First-principles data

InxGa1−xAs (x = 0.875)/AlAs1−xSbx (x = 0.5) heterostructure, pseudomorphic on In0.625Al0.375As(110)
functional: HSE06 + spin-orbit coupling
electron barrier from the first layer into the second: 1.03 eV
hole barrier from the first layer into the second: 0.152 eV
computed first layer's gap: 0.399 eV
computed second layer's gap: 1.58 eV

Hg0.0625Cd0.75Mg0.1875Se/HgxCd1−xS (x = 0.4375) heterostructure, pseudomorphic on Hg0.5625Cd0.4375S(001)
functional: HSE06 + spin-orbit coupling
electron barrier from the first layer into the second: -0.520 eV
hole barrier from the first layer into the second: 0.227 eV
computed first layer's gap: 1.56 eV
computed second layer's gap: 1.26 eV

CdTe/Hg0.625Cd0.375S0.125Te0.875 on CdTe(001)
functional: HSE06 + spin-orbit coupling
electron barrier from the first layer into the second: -0.853 eV
hole barrier from the first layer into the second: -0.280 eV
computed first layer's gap: 1.27 eV
computed second layer's gap: 0.134 eV

InxGa1−xAs (x = 0.125)/In0.625Al0.125Ga0.25As0.375P0.625 heterostructure, pseudomorphic on In0.125Al0.875As(001)
functional: HSE06 + spin-orbit coupling
electron barrier from the first layer into the second: 0.138 eV
hole barrier from the first layer into the second: 0.275 eV
computed first layer's gap: 1.02 eV
computed second layer's gap: 1.44 eV

Si/Si1−xGex (x = 0.21875) heterostructure, pseudomorphic on Si0.6875Ge0.3125(001)
functional: HSE06 + spin-orbit coupling
electron barrier from the first layer into the second: 0.180 eV
hole barrier from the first layer into the second: -0.111 eV
computed first layer's gap: 0.918 eV
computed second layer's gap: 0.987 eV

Si0.53125Ge0.46875/Si0.75Ge0.25 on Si0.25Ge0.75(001)
functional: HSE06 + spin-orbit coupling
electron barrier from the first layer into the second: -0.205 eV
hole barrier from the first layer into the second: 0.102 eV
computed first layer's gap: 0.807 eV
computed second layer's gap: 0.704 eV

InP/GaSb heterostructure, pseudomorphic on InAs0.5P0.5(001)
functional: HSE06 + spin-orbit coupling
electron barrier from the first layer into the second: 0.530 eV
hole barrier from the first layer into the second: -1.04 eV
computed first layer's gap: 1.20 eV
computed second layer's gap: 0.688 eV

LaLuO3/La0.5Bi0.5Ga0.25Lu0.75O3 on BaZr0.25Hf0.75O3(001)
functional: a dielectric-dependent hybrid + spin-orbit coupling
remark: this method failed a lab check: barrier for electrons
electron barrier from the first layer into the second: -2.18 eV